DFT results

According to harmonic transition-state theory on r2SCAN+rVV10//rev-vdW-DF2, the reaction MoCp(CO)2(NO)* + O* → MoCp(CO)(NO)* + CO2* on Mo(321) (remark: the same calculation in rev-vdW-DF2 missed its lab check on barriers; only an estimate, as no saddle converged; further bonds break past the saddle) has a lg(kf/s⁻¹) at 200 °C, site-normalised, unit coverages of -13.0, a lg(kf/s⁻¹) at 300 °C, site-normalised, unit coverages of -8.0, a lg(kf/s⁻¹) at 400 °C, site-normalised, unit coverages of -4.6 and a log10(k_rev/s⁻¹) at 300 °C, per site at unit coverages of 0.7. At the harmonic transition-state theory on r2SCAN+rVV10//rev-vdW-DF2 level, cyclo[C(CH2CH2)CHCHCHCH]_ads → cyclo[C(CHCH2)CHCHCHCH]_ads + H_ads at the ruthenium (10-11) surface (remark: the same calculation in rev-vdW-DF2 missed its lab check on barriers) shows a log10 kf(200 °C) in s⁻¹ of 11.0, a log10 kf(300 °C) in s⁻¹ of 11.4, a log10 kf(400 °C) in s⁻¹ of 11.7 and a log10(k_rev/s⁻¹) at 300 °C, per site at unit coverages of 3.0. According to harmonic transition-state theory on r2SCAN+rVV10//rev-vdW-DF2, the reaction SiHBr2* → SiHBr* + Br* on Si-terminated TiSi(210) (axes b < c < a) (remark: the same calculation in rev-vdW-DF2 missed its lab check on barriers) has a log10 kf(200 °C) in s⁻¹ of 11.4, a log10 kf(300 °C) in s⁻¹ of 11.7, a log10 kf(400 °C) in s⁻¹ of 11.8 and a log10(k_rev/s⁻¹) at 300 °C, per site at unit coverages of 11.1. According to harmonic transition-state theory on r2SCAN+rVV10//rev-vdW-DF2, the reaction Rh(acac)(CO)2* → Rh(CH3C(O)CC(CH3)O)(CO)2* + H* on Al/Rh-terminated RhAl(110) (acac: acetylacetonate) (remark: the same calculation in rev-vdW-DF2 missed its lab check on barriers; further bonds break past the saddle) has a log10 kf(200 °C) in s⁻¹ of 10.2, a log10 kf(300 °C) in s⁻¹ of 10.9, a log10 kf(400 °C) in s⁻¹ of 11.4, a log10(k_rev/s⁻¹) at 300 °C, per site at unit coverages of 6.5 and a log₁₀ of the surface reaction probability per collision from the gas phase at 300 °C of 0.0.